First-principles data

crystal, space group, method, enthalpy of mixing ΔH_mix from the P4/mmm end members TiRh and VRh [meV atom⁻¹]
TiVRh2, P4/mmm, MACE-MPA-0 (machine-learned potential), 25.23